DFT results

r²SCAN gives Lu7Y2Pd6Cu in P4mm a volume per atom of 21.6 Å^3/atom. r²SCAN+rVV10 gives K3NaAu2P2 in P21/m a frequency of the softest optical mode at the Brillouin-zone center of 29 cm-1 and a highest zone-centre phonon wavenumber with the longitudinal-optical (LO) correction of 336 cm-1. r²SCAN gives LiIn2Sb in P4/mmm a ΔHf of -0.19 eV/atom. HSE predicts that YBiAl2O6 in R3 has a volume per atom of 10.5 Å^3/atom. r²SCAN+rVV10 gives TlBaScBr6 in Pc an energy relative to competing phases of -5 meV atom⁻¹. r²SCAN predicts that CsAsO2 in Ama2 has a total magnetic moment per atom of 0.00 Bohr magnetons per atom. r²SCAN predicts that Cu4TiS4 in I-42m has a theoretical lowest direct bandgap of 1.89 eV. r²SCAN predicts that KIO3 in P212121 has a D_calc of 3.97 g/cm^3, an energy relative to competing phases of -95 meV atom⁻¹ and an E_coh of 3.12 eV/atom. Measurements on KIO3 (triclinic, P1) find a density of 3.89 g/cm³.